Simulation summary

CO$_{2}$* → CO* + O* on Mo(110) precovered with 5.3 C/nm², simulation cell of 1.12 nm² in the surface plane | r2SCAN+rVV10//rev-vdW-DF2 (remark: the same calculation in rev-vdW-DF2 missed its lab check on clean surfaces' barriers; the layer has a lower arrangement that the search missed; the surface itself rearranges) | change in apparent activation energy relative to the clean surface, both measured from the gas phase: -0.28 eV
reaction Ru(EtCp)(dmpd)* → Ru(EtCp)* + dmpd* on Ru(0001) precovered with 0.6 (EtCp) per nm², 1.59 nm² cell, dmpd: 2,4-dimethylpentadienyl | rev-vdW-DF2 (remark: this method missed its lab check on clean surfaces' barriers; only an estimate, as no saddle converged; the clean surface's value is doubtful) | change in apparent activation energy relative to the clean surface, both measured from the gas phase: 0.33 eV